Calculated properties

compound	case	method	remark	up-polarity energy with respect to down polarity [J m⁻²]
short-circuited Mo(110)/Hf0.5Zr0.5O2(001)/Mo(110) capacitor with a polar Pca2_1 film	8 cation planes thick, ordered alloy, bcc Mo strained to fit the film, abrupt single-domain model, polarization counted from cubic fluorite, with Zr in place of all the outermost cations at its top interface	PBEsol with a finer k-mesh on r2SCAN+rVV10 geometries	not checked against measurements	-0.02
short-circuited W(110)/ZrO2(001)/W(110) capacitor with a polar Pca2_1 film	8 cation planes thick, bcc W strained to fit the film, abrupt single-domain model, polarization counted from cubic fluorite, with 1/2 N added for each outermost cation at its top interface	PBEsol with a finer k-mesh on r2SCAN+rVV10 geometries	not checked against measurements	0.05
polar o-phase (Pca21) Hf0.5Zr0.5O2(001) with RuAl(110) top and bottom contacts shorted together	8 cation planes thick, ordered alloy, CsCl-type RuAl strained to fit the film, abrupt single-domain model, polarization counted from cubic fluorite, with 1/2 O removed for each outermost cation at its top interface	spin-polarized r2SCAN+rVV10 on geometries relaxed without spin	not checked against measurements	0.13
TiN/o-Hf0.5Zr0.5O2/TiN stack in short circuit ((001)-oriented Pca2_1 film, Ti-terminated (111) electrodes)	8 cation planes thick, ordered alloy, rock-salt TiN strained to fit the film, abrupt single-domain model, polarization counted from cubic fluorite, with Ta in place of the metal of the electrode's first plane at its top interface	spin-polarized r2SCAN+rVV10 on geometries relaxed without spin	not checked against measurements	-0.29
capacitor stack at 0 V (film: wurtzite AlN (0001), both electrodes: Ru (0001))	8 cation planes thick, hcp Ru strained to fit the film, abrupt single-domain model, with 1/3 N removed for each outermost cation at its top interface	LDA on r2SCAN+rVV10 geometries	not checked against measurements	0.28